Calculated properties

Calculations on monoclinic Ga$_{5}$P$_{2}$As$_{2}$Sb in C2, #5 with r²SCAN yield a calculated energy gap of 1.26 eV.
With LDA, we obtain for cubic AlPtMn$_{6}$ in Pm$\bar{3}$, #200 a calculated energy gap of 0.00 eV.